Calculations on Ag2AlBS4 (I-4) with PBEsol yield a strongest infrared line of 615 cm⁻¹, a strength of the strongest infrared line of 1159 km/mol per formula unit, a strength per volume of all the infrared lines of 20.81 km/mol per Å³, a share of the strongest infrared line in the strength of all of 38 % and a highest vibration at Γ, without the longitudinal shift of 615 cm⁻¹. Calculations on RbCl5 (P63/mmc) with r²SCAN+rVV10 yield a strongest infrared line of 179 cm⁻¹, a strength of the strongest infrared line of 1147 km/mol per formula unit, a strength per volume of all the infrared lines of 12.19 km/mol per Å³, a share of the strongest infrared line in the strength of all of 52 % and a highest vibration at Γ, without the longitudinal shift of 474 cm⁻¹. Calculations on CsNbMoO6 (Cc, No. 9) with r²SCAN (remark: with a line 97% as strong at 435 cm⁻¹) yield a strongest infrared line of 508 cm⁻¹. With r²SCAN, we obtain for K3Sc2V3O12 (Ia-3d, No. 230) a strongest infrared line of 749 cm⁻¹, a strength of the strongest infrared line of 7074 km/mol per formula unit, a strength per volume of all the infrared lines of 78.00 km/mol per Å³, a share of the strongest infrared line in the strength of all of 33 % and a highest vibration at Γ, without the longitudinal shift of 932 cm⁻¹. With r²SCAN, we obtain for RbGaH4 (F-43m) a strongest infrared line of 1825 cm⁻¹, a strength of the strongest infrared line of 1835 km/mol per formula unit, a strength per volume of all the infrared lines of 34.03 km/mol per Å³, a share of the strongest infrared line in the strength of all of 50 % and a highest vibration at Γ, without the longitudinal shift of 1868 cm⁻¹. Calculations on beryllium sulfide (P63mc, No. 186) with r²SCAN yield a strongest infrared line of 565 cm⁻¹, a strength of the strongest infrared line of 739 km/mol per formula unit, a strength per volume of all the infrared lines of 39.46 km/mol per Å³, a share of the strongest infrared line in the strength of all of 65 % and a highest vibration at Γ, without the longitudinal shift of 650 cm⁻¹. With r²SCAN, we obtain for LiRaF3 (Pm-3m, No. 221) a strongest infrared line of 340 cm⁻¹, a strength of the strongest infrared line of 697 km/mol per formula unit, a strength per volume of all the infrared lines of 20.23 km/mol per Å³, a share of the strongest infrared line in the strength of all of 51 % and a highest vibration at Γ, without the longitudinal shift of 340 cm⁻¹. Calculations on tantalum borate (I41/a, No. 88) with r²SCAN yield a strongest infrared line of 787 cm⁻¹, a strength of the strongest infrared line of 3524 km/mol per formula unit, a strength per volume of all the infrared lines of 162.99 km/mol per Å³, a share of the strongest infrared line in the strength of all of 44 % and a highest vibration at Γ, without the longitudinal shift of 891 cm⁻¹. With r²SCAN, we obtain for BaPb4(PO4)3(OH) (P63) a strongest infrared line of 975 cm⁻¹, a strength of the strongest infrared line of 4673 km/mol per formula unit, a strength per volume of all the infrared lines of 49.78 km/mol per Å³, a share of the strongest infrared line in the strength of all of 29 % and a highest vibration at Γ, without the longitudinal shift of 3743 cm⁻¹. With r²SCAN, we obtain for calcium pyrophosphate (C2/m, No. 12) a strongest infrared line of 1077 cm⁻¹, a strength of the strongest infrared line of 1778 km/mol per formula unit, a strength per volume of all the infrared lines of 58.72 km/mol per Å³, a share of the strongest infrared line in the strength of all of 21 % and a highest vibration at Γ, without the longitudinal shift of 1105 cm⁻¹. With r²SCAN, we obtain for ReAsO6 (R-3, No. 148) a strongest infrared line of 717 cm⁻¹, a strength of the strongest infrared line of 4733 km/mol per formula unit, a strength per volume of all the infrared lines of 197.32 km/mol per Å³ and a highest vibration at Γ, without the longitudinal shift of 982 cm⁻¹. With PBEsol, we obtain for BaIn2O4 (Fd-3m, No. 227) a strongest infrared line of 318 cm⁻¹, a strength of the strongest infrared line of 3396 km/mol per formula unit, a strength per volume of all the infrared lines of 39.06 km/mol per Å³, a share of the strongest infrared line in the strength of all of 78 % and a highest vibration at Γ, without the longitudinal shift of 579 cm⁻¹. Calculations on monoclinic aluminum niobate (C2/m, No. 12) with r²SCAN yield a strongest infrared line of 500 cm⁻¹, a strength of the strongest infrared line of 1704 km/mol per formula unit, a strength per volume of all the infrared lines of 104.15 km/mol per Å³, a share of the strongest infrared line in the strength of all of 23 % and a highest vibration at Γ, without the longitudinal shift of 934 cm⁻¹. Calculations on Rb2Ga12Se13 (P-6, No. 174) with r²SCAN+rVV10 (remark: with a line 84% as strong at 214 cm⁻¹) yield a strongest infrared line of 204 cm⁻¹. Calculations on NaLaNb4O12 (Pm, No. 6) with r²SCAN yield a strongest infrared line of 111 cm⁻¹, a strength of the strongest infrared line of 7385 km/mol per formula unit, a strength per volume of all the infrared lines of 164.13 km/mol per Å³, a share of the strongest infrared line in the strength of all of 19 % and a highest vibration at Γ, without the longitudinal shift of 931 cm⁻¹. With r²SCAN, we obtain for ScTiTaO6 (P42nm) (remark: with a line 94% as strong at 230 cm⁻¹) a strongest infrared line of 184 cm⁻¹.